First-principles data

crystal & space group & system & method & result \\
\hline
UCo & No. 199 & - & r²SCAN & NN U–Co separation 2.58 Å \\
TlErSe$_2$ & No. 166 & n-type carriers & HSE06 & peak thermoelectric power factor per relaxation time at room temperature 16 ×10¹⁰ W/(m K² s); peak thermoelectric power factor per relaxation time at 600 K 55 ×10¹⁰ W/(m K² s); peak thermoelectric power factor per relaxation time at 900 K 95 ×10¹⁰ W/(m K² s) \\